We ran r²SCAN on LaCuGa3 (I4mm) and found that its slope of ω(P) for the highest-energy phonon is 5.0 cm-1/GPa, its −∂ln ν/∂ln V for the topmost phonon mode is 1.92, its lowest mode Grüneisen constant from 50 cm-1 upwards is 1.6 and its B is 86 GPa.